dititanium nitride (Ti2N) (space group No. 136), V_Ti–C complex, 6 Ti and 1 N around the carbon atom by DFT (r2SCAN) => vibrational energy ħω of C in the fixed host (lowest of three modes) 54 meV, vibrational energy ħω of C in the fixed host (middle of three modes) 75 meV, vibrational energy ħω of C in the fixed host (highest of three modes) 98 meV